First-principles data

Formula	Space group	Case	Theory	Remark	Result
Al2SbAs	P-4m2	interstitial B, an ordered alloy	DD-RSH-CAM	a lower state may be missing; spin-orbit coupling matters here, and is left out; this method missed its lab check	trap level Et − Ev (0/+) 0.65 eV; trap depth Ec − Et (0/+) 0.78 eV; trap level Et − Ev (-/0) 1.11 eV; trap depth Ec − Et (-/0) 0.31 eV
sapphire (aluminium oxide)	-	C–vacancy complex (C(Al)–V(O)), M_tot = 0 μ_B at q = +3, M_tot = 1 μ_B at q = +2, metastable state at q = +3	hybrid DFT (HSE06)	one charge is never the lowest (negative U)	trap level Et − Ev (2+/3+) 3.33 eV; trap depth Ec − Et (2+/3+) 4.78 eV